Calculated properties

According to HSE06 ΔSCF on r²SCAN+rVV10 geometries, a surface Hf atom (bonded to 6 O, and to F of the adsorbate; 1.0 Å below the adsorbate-free surface's top heavy atom) beside reacted HF (split into F (on Hf) and H (on O)) on (001)-oriented monoclinic HfO2 after surface hydroxylation (7.6 × 10¹⁴ OH/cm² in bridging sites) (coverage 0.95 × 10¹⁴ cm⁻²) (remark: its lab check passed, but had no case like this; other products may be lower; less sure for a transition metal in a compound) has a Hf 4f7/2 BE shift from the substrate signal of 0.46 eV.